First-principles data

Sb2SeTe2 (space group R3m), isolated sheet, 2 monolayers by PBE+D3(BJ) (remark: doubtful) → CBM depth below vacuum 4.41 eV
In3GaTe2Se2 (space group Cm), sheet, 1 layer by r2SCAN+D4 (remark: doubtful) → CBM depth below vacuum 4.20 eV
InN (space group F-43m), (110) surface, 8.8 Å film by DFT-LDA → CBM depth below vacuum 4.94 eV [lab value: InN (P63mc): electron affinity = 5.8 eV (approximate)]
chalcopyrite AgGaS2 (space group I-42d), (110) surface, film 4.0 angstroms in thickness by DFT-LDA → CBM depth below vacuum 4.08 eV
Ge2Si (space group C2/c), (001) surface, 16.2 Å film, hydrogen-capped by r2SCAN meta-GGA → CBM depth below vacuum 3.53 eV
MoSe2, sheet by PBE0@PBE → CBM depth below vacuum 3.22 eV
CsI, (110) slab, thickness ~11 Å, Rb replacing the outermost Cs atoms by DFT (PBE) → CBM depth below vacuum 1.95 eV
Al3AsSb2 (space group Imm2), (010) surface, film 19.1 angstroms in thickness by HSE06 hybrid DFT → CBM depth below vacuum 4.04 eV
ordered Ga0.4Al0.6Sb (space group Cm), (11-20) surface, film 8.7 angstroms in thickness by DFT-LDA → CBM depth below vacuum 4.18 eV
Bi4O4Cl3Br (space group Amm2), sheet, 1 layer by optB88-vdW → CBM depth below vacuum 5.37 eV
PbSnSTe (space group R3m), (11-20) surface, film 8.8 angstroms in thickness by revTPSS → CBM depth below vacuum 3.57 eV
GeSb2Se2Te2 (space group R3m), isolated sheet, 1-layer-thick film by rev-vdW-DF2 (remark: doubtful) → CBM depth below vacuum 5.50 eV